Calculated properties

formula, method, remark, result
one H2 molecule on free-standing graphene with a 21.8° tilt boundary of pentagons and heptagons, HSE06-D3(BJ) on r²SCAN+rVV10 geometries, "r2SCAN+rVV10 missed its lab check on the few such cases measured; partly strain, at r2SCAN+rVV10's lattice constant", ΔETS for permeation (vs. free gas) 7.33 eV; through-plane migration barrier (physisorbed state → TS) 7.40 eV
"free-standing monolayer h-BN with one H-functionalized pore (six-atom ring vacancy, one H at each of the 6 rim sites) and a single Cl2 molecule on the sheet", HSE06-D3(BJ) on r²SCAN+rVV10 geometries, "r2SCAN+rVV10 missed its lab check on the few such cases measured; bonds of the sheet break open; the molecule pulls one of the sheet's atoms from its place; HCl comes free of the sheet; one such state, which may not be the lowest", energy relative to the free gas (dissociated) -2.54 eV